Calculated properties

r2SCAN+rVV10 predicts that 2H-tungsten disulfide has a lowest ω$_{opt}$(Γ) (< 0 if imaginary) of 25.18 cm⁻¹.

PET-OMAD-S (machine-learned potential) predicts that Pt$_2$LaZn (P4/mmm, no. 123) has a lowest ω$_{opt}$(Γ) (< 0 if imaginary) of 59.45 cm⁻¹.

PET-OMat-S (machine-learned potential) predicts that Ni$_4$GeSi$_3$ (R3, no. 146) has a lowest ω$_{opt}$(Γ) (< 0 if imaginary) of 105.1 cm⁻¹.

GGA-PBE predicts that rutile-type zinc fluoride has a lowest ω$_{opt}$(Γ) (< 0 if imaginary) of 68.37 cm⁻¹, a mean high-frequency relative permittivity of 2.540, an isotropically averaged refractive index n(λ → ∞) of 1.594 and a double refraction (n$_e$ − n$_o$) of 0.034. In experiments on it, the refractive index is 1.497 (rutile, single crystal).

PBEsol+D3(BJ) predicts that Bi$_2$Te$_2$S (R-3m, no. 166) (+3.6% biaxial strain in the (0001) plane, other dimensions held) has a lowest ω$_{opt}$(Γ) (< 0 if imaginary) of 39.71 cm⁻¹.

Stillinger-Weber (force field) gives Cd4S2SeTe (P3m1) a lowest ω$_{opt}$(Γ) (< 0 if imaginary) of 46.36 cm⁻¹.

GFN1-xTB (tight binding) gives GeSi$_9$ (Imm2, no. 44) a lowest ω$_{opt}$(Γ) (< 0 if imaginary) of 85.85 cm⁻¹.

GGA-PBEsol gives ScInN$_2$ (R-3m, no. 166) (+1% biaxial strain in the (11-20) plane) a lowest ω$_{opt}$(Γ) (< 0 if imaginary) of 122.1 cm⁻¹.

r2SCAN+rVV10 predicts that PAsO$_4$ (Pnma, no. 62) (-2.4% biaxial strain in the (001) plane, other dimensions held) has a lowest ω$_{opt}$(Γ) (< 0 if imaginary) of 58.45 cm⁻¹.

PET-OMat-S (machine-learned potential) gives K2PtBr4 (P4/mmm) (+1.6% biaxial strain in the (001) plane) a lowest ω$_{opt}$(Γ) (< 0 if imaginary) of 38.54 cm⁻¹.

GGA-PBEsol gives CaCl2 (Fm-3m) a lowest ω$_{opt}$(Γ) (< 0 if imaginary) of 158.6 cm⁻¹, a mean high-frequency relative permittivity of 3.224, an isotropically averaged refractive index n(λ → ∞) of 1.796 and a double refraction (n$_e$ − n$_o$) of 0.000. As measured, CaCl2 (phase not stated) has a refractive index of 1.52 (orthorhombic).

GGA-PBEsol gives InGaPAs (P3m1) (+1% biaxial strain in the (11-20) plane, other dimensions held) a lowest ω$_{opt}$(Γ) (< 0 if imaginary) of 53.46 cm⁻¹.